Relaxed structures from a DFT study of these cases:
- W on Ga's site with added H near the interface of amorphous Al2O3 on β-Ga2O3(-201)
- W on Ga's site near the interface of amorphous Al2O3 on β-Ga2O3(-201)

They can include metastable forms and reference structures, such as a clean host or a free molecule. Learned potentials proposed many of the starting structures, and made any amorphous part.

A periodic cell (Al48Ga59HO162W, charge +4), relaxed in r2SCAN:
271
Lattice="10.5862 0 0 0.3246 10.5813 0 0 0 25.3893" pbc="T T T"
Al 0.475 9.932 0.008
Ga 5.994 8.681 0.124
Ga 3.699 6.66 0.184
Ga 9.9 2.256 0.337
Ga 7.84 0.143 0.41
Ga 1.708 4.234 0.431
O 3.392 4.865 0.814
O 5.463 6.949 0.785
O 0.998 2.68 1.097
O 6.229 4.019 1.149
O 0.415 5.519 1.064
O 8.411 6.138 1.14
O 7.615 9.083 1.053
O 4.782 9.95 1.094
O 9.603 0.472 1.177
O 3.899 1.913 1.226
O 6.673 1.432 1.263
O 2.636 7.686 1.267
O 10.503 8.491 1.29
O 1.866 10.433 1.295
O 8.843 3.377 1.411
Ga 6.484 5.88 1.985
Ga 4.365 3.759 2.053
Ga 3.233 9.276 2.122
Ga 2.104 1.599 2.207
Ga 1.058 7.176 2.191
Ga 8.717 8.017 2.161
Ga 5.098 0.788 2.384
Ga 9.412 4.941 2.438
Ga 7.296 2.894 2.456
Ga 10.863 10.114 2.599
O 4.974 5.297 3.118
O 2.8 3.201 3.164
O 9.92 6.711 3.235
O 7.154 7.345 3.155
O 3.344 0.383 3.275
O 5.535 2.515 3.319
O 7.703 4.631 3.342
O 2.077 6.047 3.426
O 4.295 8.207 3.419
O 1.515 8.83 3.369
O 0.66 1.062 3.496
O 9.298 9.433 3.467
O 6.463 10.269 3.523
O 8.333 1.781 3.618
O 10.532 3.948 3.584
Ga 3.806 6.496 3.874
Ga 1.683 4.358 4.019
Ga 6.012 8.534 3.957
Ga 7.821 0.098 4.112
Ga 10.034 2.266 4.101
Ga 3.221 0.522 5.104
Ga 9.788 6.89 5.077
Ga 5.426 2.622 5.151
Ga 7.616 4.757 5.166
Ga 1.409 8.963 5.176
O 4.896 0.965 5.755
O 7.085 3.107 5.792
O 9.291 5.241 5.762
O 3.707 6.597 5.822
O 0.858 7.314 5.758
O 3.068 9.46 5.773
O 2.1 1.713 5.946
O 4.281 3.807 5.938
O 1.533 4.497 5.912
O 8.652 8.05 5.941
O 5.887 8.703 5.877
O 7.71 0.263 5.975
O 9.899 2.404 5.975
O 6.474 5.941 5.951
O 10.849 10.149 6.008
Ga 4.146 8.336 6.835
Ga 0.53 1.16 6.922
Ga 2.725 3.228 6.906
Ga 10.331 4.154 6.944
Ga 4.911 5.356 6.854
Ga 1.948 6.228 6.855
Ga 7.108 7.481 6.899
Ga 9.251 9.599 6.925
Ga 6.28 10.473 6.933
Ga 8.142 2.028 6.969
O 3.171 5.018 7.905
O 5.305 7.107 7.92
O 2.595 7.752 7.941
O 9.346 0.786 7.97
O 6.595 1.425 8.022
O 0.959 2.926 7.961
O 8.778 3.566 8.033
O 0.436 5.654 8.043
O 7.478 9.223 7.953
O 4.758 9.838 8.028
O 1.563 0.132 8.221
O 10.265 8.551 8.233
O 3.738 2.211 8.26
O 5.867 4.375 8.309
O 8.099 6.446 8.259
Ga 1.409 8.995 8.517
Ga 3.284 0.5 8.731
Ga 9.819 6.847 8.738
Ga 5.454 2.638 8.758
Ga 7.608 4.757 8.776
Ga 2.994 5.077 9.681
Ga 5.225 7.387 9.691
Ga 9.197 0.95 9.79
Ga 0.778 3.088 9.781
Ga 7.356 9.41 9.776
O 0.296 1.417 10.378
O 2.475 3.51 10.411
O 6.852 7.744 10.421
O 9.036 9.845 10.368
O 4.623 5.716 10.502
O 1.391 9.11 10.494
O 5.881 0.016 10.59
O 8.056 2.12 10.634
O 10.208 4.255 10.628
O 2.04 6.42 10.579
O 3.11 0.59 10.654
O 5.325 2.785 10.665
O 7.475 4.897 10.691
O 9.733 7.029 10.659
O 4.013 8.409 10.675
H 4.264 6.084 11.345
Ga 1.332 0.433 11.593
Ga 3.572 2.436 11.634
W 2.331 7.94 11.63
Ga 9.915 8.79 11.643
Ga 4.726 10.065 11.649
Ga 6.536 1.509 11.652
Ga 8.688 3.614 11.664
Ga 10.699 5.723 11.731
Ga 7.83 6.638 11.694
Ga 5.829 4.422 11.77
O 10.729 10.271 12.522
O 2.018 1.866 12.626
O 4.148 4.013 12.597
O 0.816 7.535 12.575
O 4.733 1.16 12.703
O 6.266 6.081 12.672
O 8.491 8.16 12.678
O 2.807 9.483 12.734
O 7.584 0.411 12.81
O 9.774 2.566 12.845
O 6.989 3.26 12.772
O 1.315 4.743 12.791
O 9.092 5.447 12.778
O 3.516 6.823 12.822
O 5.684 8.925 12.826
Ga 9.271 0.881 13.387
Ga 0.855 3.054 13.401
Ga 2.982 5.128 13.475
Ga 5.197 7.31 13.539
Ga 7.363 9.372 13.475
Al 4.641 1.172 14.532
Al 6.91 3.344 14.6
Al 9.105 5.549 14.611
Al 2.708 9.688 14.592
O 6.277 1.721 14.932
O 4.405 10.115 14.924
O 8.57 3.9 15.036
O 1.259 0.35 15.07
O 9.07 1 15.197
O 5.665 4.511 15.191
O 2.896 5.033 15.246
O 10.763 5.893 15.156
O 3.527 2.309 15.325
O 0.871 3.111 15.25
O 7.943 6.691 15.314
O 7.228 9.494 15.294
O 5.28 7.374 15.354
O 2.194 8.247 15.39
O 9.928 8.746 15.629
Al 0.625 7.524 15.678
Al 6.383 6.053 15.941
Al 1.862 1.735 16.007
Al 4.078 3.87 16.1
Al 7.203 0.721 16.176
Al 5.473 9.095 16.241
Al 9.514 2.763 16.261
Al 1.261 4.743 16.258
Al 10.397 10.415 16.311
Al 8.323 8.323 16.477
O 5.573 0.223 17.014
O 7.835 2.363 16.956
O 0.05 1.491 17.097
O 10.371 4.142 17.206
O 1.199 7.01 17.314
O 8.643 10.311 17.294
O 2.589 4.15 17.392
O 6.823 5.249 17.425
O 6.675 8.143 17.379
O 3.959 9.172 17.366
Al 2.342 8.449 17.524
O 1.028 9.677 17.5
O 2.572 1.156 17.57
O 5.03 3.49 17.659
O 9.138 7.157 17.726
Al 4.071 0.268 17.959
Al 6.893 3.396 18.117
Al 1.018 0.643 18.356
Al 8.086 5.89 18.422
Al 3.746 4.117 18.72
Al 10.655 7.345 18.716
Al 7.771 0.519 18.922
Al 10.156 4.074 18.951
O 8.397 4.216 18.994
O 6.608 1.893 19.159
Al 6.617 8.271 19.171
O 2.261 8.024 19.397
O 4.14 5.57 19.629
O 10.65 5.724 19.566
O 4.368 0.476 19.695
O 0.476 2.839 19.817
O 7.439 6.789 19.771
O 4.947 8.356 19.751
O 7.561 9.609 19.759
O 9.176 0.691 19.892
O 10.326 8.582 19.913
O 1.187 0.204 19.981
O 3.464 2.942 19.995
Al 3.645 7.193 20.121
Al 5.204 2.081 20.304
Al 1.929 3.058 20.832
Al 1.245 9.148 20.842
Al 4.42 9.732 20.814
O 5.812 3.727 20.937
Al 9.067 9.587 20.922
Al 10.532 1.269 20.956
Al 5.017 5.292 21.337
Al 0.313 5.804 21.327
Al 7.969 6.476 21.447
O 1.644 4.644 21.666
O 2.911 9.4 21.746
O 9.235 5.222 21.843
O 4.079 6.851 21.794
O 0.961 7.328 21.925
O 8.667 8.012 21.929
O 10.605 10.216 21.925
O 5.418 1.48 21.982
O 1.557 1.82 21.966
O 6.388 6.221 22.109
O 5.532 9.325 22.112
O 9.496 2.199 22.237
O 8.154 10.542 22.32
O 4.279 4.385 22.741
Al 6.171 0.07 22.76
Al 5.614 3.138 22.768
Al 5.484 7.638 22.841
Al 8.897 3.721 22.911
Al 9.254 0.65 23.24
Al 2.647 4.744 23.165
O 7.199 3.704 23.484
Al 3.119 9.402 23.549
Al 1.75 1.71 23.689
Al 1.008 7.374 23.682
Al 8.641 8.283 23.685
O 6.932 7.962 23.992
O 3.073 0.521 24.085
O 2.071 3.395 24.153
O 2.197 6.127 24.19
O 9.9 7.032 24.199
O 4.269 8.14 24.187
O 1.535 8.95 24.236
O 0.245 1.021 24.359
O 5.281 2.421 24.408
O 9.773 4.134 24.41
O 9.418 9.723 24.407
O 6.227 10.5 24.515
O 8.273 1.671 24.67
Al 4.501 0.972 25.129
Al 6.833 2.88 25.134
Al 9.61 5.661 25.271

A periodic cell (Al48Ga59HO162W, charge +4), relaxed in r2SCAN:
271
Lattice="10.5862 0 0 0.3246 10.5813 0 0 0 25.3893" pbc="T T T"
Al 0.473 9.924 0.011
Ga 5.991 8.674 0.127
Ga 3.696 6.65 0.186
Ga 9.9 2.245 0.34
Ga 7.837 0.136 0.41
Ga 1.706 4.224 0.434
O 3.391 4.854 0.812
O 5.46 6.938 0.782
O 7.616 9.073 1.05
O 0.998 2.668 1.096
O 0.415 5.508 1.065
O 8.411 6.129 1.14
O 4.78 9.94 1.093
O 9.601 0.461 1.176
O 3.897 1.904 1.227
O 6.228 4.012 1.15
O 6.672 1.424 1.261
O 2.632 7.676 1.266
O 10.501 8.479 1.29
O 1.863 10.421 1.296
O 8.839 3.368 1.408
Ga 6.48 5.869 1.985
Ga 4.362 3.75 2.055
Ga 3.231 9.264 2.123
Ga 2.101 1.587 2.209
Ga 1.056 7.165 2.193
Ga 8.714 8.004 2.16
Ga 5.094 0.778 2.384
Ga 9.41 4.929 2.439
Ga 7.293 2.883 2.457
Ga 10.861 10.099 2.601
O 4.969 5.287 3.117
O 7.15 7.333 3.15
O 2.796 3.19 3.163
O 9.918 6.696 3.237
O 3.34 0.371 3.275
O 5.532 2.504 3.316
O 7.7 4.617 3.341
O 2.074 6.032 3.425
O 4.29 8.193 3.417
O 1.511 8.814 3.372
O 0.657 1.049 3.495
O 9.294 9.418 3.464
O 6.461 10.256 3.517
O 8.333 1.765 3.613
O 10.53 3.934 3.584
Ga 3.801 6.483 3.879
Ga 1.681 4.344 4.024
Ga 6.007 8.521 3.951
Ga 7.818 0.083 4.107
Ga 10.032 2.252 4.101
Ga 3.214 0.506 5.106
Ga 5.419 2.605 5.148
Ga 9.79 6.862 5.081
Ga 7.609 4.734 5.165
Ga 1.405 8.937 5.182
O 4.894 0.947 5.75
O 7.085 3.078 5.784
O 9.284 5.216 5.764
O 3.695 6.58 5.824
O 0.859 7.287 5.766
O 3.064 9.441 5.77
O 2.093 1.695 5.949
O 4.268 3.789 5.926
O 1.527 4.478 5.916
O 6.463 5.922 5.935
O 8.653 8.022 5.945
O 5.885 8.688 5.868
O 7.71 0.236 5.97
O 9.895 2.381 5.975
O 10.845 10.127 6.006
Ga 4.897 5.337 6.845
Ga 4.138 8.32 6.839
Ga 0.526 1.137 6.924
Ga 2.715 3.217 6.911
Ga 10.328 4.128 6.943
Ga 1.945 6.203 6.883
Ga 7.095 7.46 6.887
Ga 9.248 9.576 6.924
Ga 6.277 10.442 6.922
Ga 8.141 2.001 6.965
O 3.169 4.991 7.925
O 5.302 7.09 7.899
O 2.59 7.737 7.949
O 9.342 0.761 7.973
O 6.601 1.38 8.016
O 0.951 2.903 7.966
O 8.778 3.537 8.038
O 0.418 5.631 8.033
O 7.473 9.192 7.954
O 4.751 9.825 8.013
O 1.552 0.11 8.226
O 3.728 2.187 8.244
O 5.89 4.314 8.246
O 10.26 8.533 8.238
O 8.079 6.427 8.256
Ga 1.404 8.975 8.536
Ga 3.276 0.478 8.72
Ga 5.45 2.595 8.713
Ga 9.805 6.826 8.707
Ga 7.602 4.732 8.757
Ga 3.152 5.015 9.734
Ga 5.202 7.248 9.687
Ga 9.195 0.921 9.794
Ga 0.781 3.076 9.787
Ga 7.34 9.366 9.776
O 0.289 1.399 10.391
O 2.481 3.474 10.418
O 6.823 7.701 10.433
O 9.024 9.815 10.377
O 4.74 5.613 10.453
O 1.389 9.085 10.508
O 3.107 0.567 10.642
O 8.04 2.091 10.636
O 5.305 2.71 10.623
O 10.197 4.233 10.643
O 2.094 6.371 10.574
O 9.71 6.99 10.636
O 6.193 10.543 10.605
O 7.464 4.902 10.689
O 4.019 8.355 10.68
Ga 1.328 0.375 11.59
Ga 6.516 1.466 11.636
Ga 3.539 2.38 11.634
Ga 5.732 4.361 11.605
Ga 7.932 6.638 11.611
W 2.368 7.861 11.602
Ga 9.95 8.777 11.649
Ga 8.657 3.595 11.658
Ga 10.694 5.702 11.742
Ga 4.695 10.038 11.654
H 5.626 6.544 11.865
O 0.786 7.512 12.518
O 10.715 10.263 12.543
O 1.995 1.822 12.634
O 4.144 3.953 12.595
O 6.127 6.212 12.632
O 4.723 1.135 12.703
O 6.94 3.31 12.729
O 8.49 8.15 12.658
O 2.804 9.491 12.711
O 7.557 0.398 12.822
O 1.308 4.719 12.788
O 9.059 5.453 12.779
O 5.661 8.906 12.849
O 9.74 2.566 12.855
O 3.433 6.871 12.946
Ga 9.247 0.874 13.382
Ga 0.839 3.027 13.386
Ga 2.994 5.094 13.436
Ga 7.36 9.34 13.476
Ga 5.019 7.446 13.718
Al 4.636 1.157 14.536
Al 6.879 3.365 14.552
Al 9.087 5.554 14.618
Al 2.675 9.699 14.562
O 6.268 1.742 14.923
O 4.382 10.097 14.925
O 8.54 3.901 15.03
O 1.223 0.346 15.086
O 9.052 1.001 15.195
O 0.858 3.105 15.237
O 5.655 4.538 15.176
O 2.888 5.01 15.214
O 10.75 5.899 15.154
O 3.516 2.293 15.327
O 7.906 6.688 15.294
O 7.206 9.495 15.295
O 2.187 8.258 15.379
O 5.242 7.376 15.482
O 9.924 8.755 15.627
Al 0.621 7.53 15.679
Al 1.844 1.738 16.012
Al 6.382 6.043 15.966
Al 4.065 3.867 16.089
Al 7.202 0.74 16.168
Al 1.256 4.732 16.23
Al 9.496 2.767 16.254
Al 5.468 9.122 16.299
Al 10.427 10.428 16.28
Al 8.324 8.384 16.517
O 5.551 0.257 17.006
O 7.838 2.355 16.974
O 10.624 1.503 17.09
O 10.365 4.147 17.192
O 1.196 7.035 17.317
O 8.626 10.301 17.288
O 2.585 4.162 17.379
O 6.82 5.25 17.446
O 6.683 8.182 17.414
O 3.947 9.203 17.394
Al 2.332 8.473 17.543
O 1.02 9.696 17.507
O 2.549 1.179 17.582
O 5.026 3.493 17.645
O 9.132 7.165 17.723
Al 4.052 0.304 17.971
Al 6.892 3.397 18.123
Al 0.989 0.664 18.371
Al 8.091 5.894 18.434
Al 3.744 4.124 18.71
Al 10.649 7.348 18.716
Al 7.776 0.528 18.921
Al 10.162 4.073 18.94
O 8.404 4.217 18.995
O 6.605 1.897 19.165
Al 6.622 8.281 19.2
O 2.26 8.032 19.407
O 4.14 5.574 19.625
O 10.648 5.725 19.561
O 4.365 0.485 19.704
O 0.487 2.834 19.799
O 7.447 6.795 19.782
O 4.947 8.36 19.762
O 7.567 9.624 19.772
O 9.194 0.7 19.874
O 10.323 8.583 19.915
O 1.195 0.203 19.987
O 3.468 2.949 19.988
Al 3.645 7.196 20.125
Al 5.204 2.087 20.311
Al 1.934 3.059 20.827
Al 1.248 9.146 20.843
Al 4.415 9.738 20.82
O 5.815 3.73 20.939
Al 9.069 9.588 20.929
Al 10.537 1.268 20.961
Al 5.015 5.292 21.339
Al 0.312 5.803 21.323
Al 7.97 6.476 21.458
O 1.643 4.643 21.661
O 9.236 5.222 21.844
O 4.077 6.848 21.796
O 2.909 9.4 21.752
O 0.959 7.326 21.925
O 8.666 8.014 21.937
O 10.604 10.217 21.924
O 5.417 1.483 21.986
O 1.558 1.824 21.965
O 6.386 6.221 22.111
O 5.533 9.327 22.114
O 9.499 2.2 22.235
O 8.155 10.551 22.317
O 4.276 4.381 22.739
Al 6.172 0.071 22.762
Al 5.615 3.14 22.773
Al 5.482 7.638 22.844
Al 8.898 3.719 22.912
Al 9.253 0.651 23.243
Al 2.643 4.74 23.165
O 7.201 3.702 23.486
Al 3.117 9.399 23.555
Al 1.749 1.707 23.689
Al 1.007 7.37 23.683
Al 8.64 8.276 23.694
O 6.93 7.958 23.994
O 3.072 0.52 24.086
O 2.069 3.392 24.153
O 2.197 6.124 24.189
O 9.9 7.026 24.202
O 4.269 8.139 24.188
O 1.533 8.946 24.237
O 0.245 1.016 24.358
O 5.281 2.42 24.411
O 9.775 4.13 24.409
O 9.416 9.72 24.406
O 6.228 10.498 24.515
O 8.273 1.666 24.669
Al 4.502 0.969 25.129
Al 6.835 2.876 25.137
Al 9.611 5.654 25.273

A periodic cell (Al48Ga59HO162W, charge +3, net moment 1 μB), relaxed in r2SCAN:
271
Lattice="10.5862 0 0 0.3246 10.5813 0 0 0 25.3893" pbc="T T T"
Al 0.47 9.927 0.014
Ga 5.985 8.677 0.126
Ga 3.689 6.654 0.192
Ga 9.892 2.246 0.345
Ga 7.832 0.14 0.413
Ga 1.699 4.227 0.44
O 3.385 4.857 0.81
O 5.455 6.94 0.776
O 7.613 9.074 1.042
O 0.991 2.668 1.092
O 0.41 5.513 1.065
O 8.405 6.132 1.139
O 4.774 9.944 1.093
O 9.596 0.464 1.175
O 3.89 1.905 1.228
O 6.217 4.016 1.154
O 6.665 1.429 1.26
O 2.623 7.683 1.266
O 10.495 8.483 1.291
O 1.858 10.424 1.297
O 8.822 3.372 1.399
Ga 6.468 5.872 1.992
Ga 4.353 3.753 2.061
Ga 3.224 9.268 2.132
Ga 2.092 1.59 2.215
Ga 1.048 7.171 2.204
Ga 8.705 8.009 2.165
Ga 5.084 0.781 2.394
Ga 9.396 4.933 2.444
Ga 7.283 2.885 2.466
Ga 10.851 10.102 2.607
O 4.956 5.294 3.115
O 7.138 7.34 3.146
O 2.783 3.196 3.155
O 9.907 6.701 3.239
O 3.331 0.373 3.28
O 5.521 2.507 3.321
O 7.687 4.621 3.341
O 2.069 6.029 3.418
O 4.287 8.19 3.412
O 1.501 8.819 3.377
O 0.646 1.056 3.489
O 9.281 9.425 3.459
O 6.459 10.254 3.511
O 8.329 1.76 3.607
O 10.521 3.928 3.571
Ga 3.791 6.485 3.895
Ga 1.669 4.346 4.031
Ga 5.999 8.524 3.965
Ga 7.809 0.085 4.126
Ga 10.022 2.252 4.116
Ga 3.206 0.508 5.119
Ga 9.774 6.867 5.09
Ga 5.406 2.61 5.161
Ga 7.591 4.739 5.173
Ga 1.388 8.945 5.194
O 4.893 0.943 5.739
O 9.274 5.211 5.746
O 7.08 3.074 5.773
O 3.679 6.584 5.826
O 0.852 7.286 5.752
O 3.057 9.436 5.759
O 2.078 1.701 5.943
O 4.25 3.8 5.919
O 1.51 4.474 5.911
O 6.438 5.931 5.919
O 8.636 8.033 5.942
O 5.875 8.694 5.872
O 7.697 0.238 5.983
O 9.881 2.379 5.981
O 10.82 10.145 5.99
Ga 0.516 1.136 6.938
Ga 2.7 3.223 6.921
Ga 4.878 5.343 6.859
Ga 1.928 6.205 6.89
Ga 7.076 7.465 6.893
Ga 4.122 8.327 6.856
Ga 9.238 9.582 6.943
Ga 6.266 10.451 6.948
Ga 8.126 2.005 6.987
Ga 10.312 4.127 6.95
O 3.14 4.991 7.929
O 5.291 7.094 7.898
O 9.329 0.759 7.993
O 6.579 1.399 8.015
O 0.935 2.894 7.97
O 8.759 3.546 8.026
O 0.392 5.637 8.004
O 2.577 7.737 7.953
O 7.464 9.194 7.979
O 4.734 9.838 8
O 1.552 0.097 8.21
O 3.724 2.183 8.222
O 5.883 4.316 8.226
O 8.064 6.423 8.223
O 10.266 8.532 8.216
Ga 1.401 8.971 8.586
Ga 3.265 0.485 8.734
Ga 5.429 2.611 8.73
Ga 9.786 6.832 8.693
Ga 7.587 4.738 8.758
Ga 5.168 7.237 9.697
Ga 9.199 0.882 9.831
Ga 0.777 3.034 9.805
Ga 3.054 5.052 9.754
Ga 7.353 9.332 9.82
O 0.301 1.355 10.406
O 2.479 3.446 10.402
O 4.676 5.605 10.43
O 9.045 9.773 10.411
O 6.808 7.66 10.45
O 1.393 9.08 10.519
O 3.119 0.595 10.633
O 5.307 2.724 10.625
O 10.199 4.204 10.633
O 1.904 6.266 10.617
O 9.661 6.969 10.581
O 6.206 10.528 10.623
O 8.052 2.078 10.652
O 7.45 4.895 10.671
O 4.054 8.393 10.66
Ga 1.354 0.338 11.62
Ga 6.511 1.473 11.638
Ga 3.538 2.38 11.628
Ga 5.703 4.417 11.6
Ga 8.013 6.604 11.576
W 2.394 7.846 11.61
Ga 8.667 3.607 11.666
Ga 0.212 5.711 11.662
Ga 10.007 8.723 11.7
Ga 4.681 10.019 11.66
H 5.867 6.769 11.864
O 0.703 7.451 12.506
O 4.142 3.951 12.605
O 6.128 6.212 12.622
O 10.728 10.251 12.579
O 4.74 1.143 12.702
O 2.007 1.807 12.65
O 6.931 3.33 12.721
O 9.08 5.413 12.746
O 8.489 8.125 12.656
O 2.865 9.552 12.711
O 7.547 0.394 12.839
O 1.302 4.672 12.818
O 9.733 2.55 12.866
O 5.662 8.885 12.871
O 3.405 6.872 12.979
Ga 9.243 0.859 13.375
Ga 0.835 2.998 13.391
Ga 2.973 5.079 13.436
Ga 7.365 9.318 13.463
Ga 5.017 7.408 13.713
Al 4.656 1.172 14.523
Al 6.89 3.375 14.531
Al 2.704 9.716 14.541
Al 9.107 5.545 14.575
O 6.285 1.755 14.939
O 4.407 10.12 14.946
O 8.548 3.898 15.033
O 1.242 0.342 15.106
O 10.761 5.887 15.145
O 9.068 0.999 15.2
O 5.67 4.547 15.172
O 2.899 5.017 15.224
O 3.535 2.301 15.33
O 0.86 3.093 15.253
O 7.94 6.682 15.29
O 7.229 9.494 15.292
O 2.216 8.28 15.394
O 5.264 7.372 15.479
Al 0.643 7.521 15.636
O 9.953 8.753 15.615
Al 1.869 1.742 16.016
Al 6.412 6.047 15.957
Al 4.082 3.878 16.082
Al 7.238 0.734 16.155
Al 1.264 4.737 16.23
Al 9.521 2.762 16.25
Al 5.5 9.123 16.282
Al 10.462 10.424 16.263
Al 8.354 8.383 16.509
O 5.595 0.246 17.027
O 7.873 2.34 17.001
O 0.059 1.492 17.103
O 10.376 4.147 17.198
O 1.219 7.014 17.282
O 8.651 10.289 17.286
O 2.59 4.151 17.384
O 6.847 5.25 17.439
O 6.707 8.171 17.405
O 3.978 9.192 17.392
Al 2.359 8.458 17.473
O 1.038 9.674 17.505
O 2.577 1.166 17.582
O 5.04 3.505 17.645
O 9.163 7.177 17.727
Al 4.082 0.292 17.964
Al 6.912 3.404 18.118
Al 1.02 0.637 18.355
Al 8.116 5.908 18.424
Al 3.751 4.121 18.705
Al 10.699 7.366 18.704
Al 7.778 0.536 18.899
Al 10.172 4.084 18.94
O 8.416 4.232 19.006
O 6.609 1.911 19.171
Al 6.629 8.284 19.186
O 2.25 8.014 19.382
O 4.144 5.572 19.624
O 10.67 5.736 19.558
O 4.373 0.486 19.703
O 0.481 2.851 19.821
O 7.453 6.801 19.773
O 4.952 8.358 19.757
O 7.564 9.633 19.763
O 9.178 0.703 19.886
O 10.329 8.589 19.914
O 1.19 0.212 19.985
O 3.472 2.953 19.992
Al 3.643 7.196 20.109
Al 5.21 2.091 20.312
Al 1.936 3.065 20.831
Al 1.243 9.157 20.841
Al 4.42 9.736 20.812
Al 9.067 9.601 20.917
Al 10.531 1.281 20.952
O 5.815 3.735 20.951
Al 5.014 5.298 21.338
Al 0.317 5.81 21.319
Al 7.972 6.484 21.447
O 1.648 4.65 21.667
O 2.909 9.404 21.744
O 9.239 5.23 21.841
O 4.076 6.856 21.787
O 0.959 7.332 21.927
O 8.665 8.022 21.931
O 10.604 10.227 21.923
O 5.417 1.489 21.99
O 1.561 1.829 21.967
O 6.387 6.229 22.104
O 5.531 9.333 22.112
O 9.497 2.207 22.238
O 8.153 10.553 22.32
O 4.278 4.394 22.748
Al 6.17 0.076 22.762
Al 5.615 3.147 22.778
Al 5.48 7.643 22.839
Al 8.897 3.729 22.911
Al 9.254 0.654 23.241
Al 2.643 4.746 23.171
O 7.201 3.71 23.492
Al 3.115 9.405 23.55
Al 1.746 1.712 23.691
Al 1.003 7.376 23.684
Al 8.637 8.284 23.688
O 6.927 7.964 23.99
O 3.071 0.524 24.085
O 2.067 3.397 24.156
O 2.195 6.132 24.189
O 9.895 7.032 24.201
O 4.266 8.145 24.183
O 1.531 8.953 24.234
O 0.242 1.02 24.358
O 5.281 2.424 24.414
O 9.774 4.14 24.407
O 9.417 9.723 24.404
O 6.223 10.501 24.514
O 8.269 1.667 24.669
Al 4.5 0.972 25.135
Al 6.835 2.881 25.146
Al 9.607 5.661 25.276
